First-principles data

We ran DFT (LDA) on BaTl2 in P6_3/mmc, no. 194 (+0.5% (0001) biaxial strain) and found that its computed bandgap energy is 0.00 eV. When silver aluminate in R3m, no. 160 (at p = 4.5 GPa) is calculated with DFT (LDA), the computed bandgap energy is 1.25 eV. Experimentally, AgAlO2 (orthorhombic β, Pna21) at ambient pressure has a band gap of 2.95 eV. We ran DFT (PBE) on CdMn2ZnSe4 in Pm (remark: not the ground state) and found that its formation energy per atom is -0.52 eV atom⁻¹. We ran DFT (r2SCAN) on Si6Ge3CSn2 in Cm, no. 8 (-0.75% (001) biaxial strain) and found that its average volume per atom is 20.8 Å³ per atom.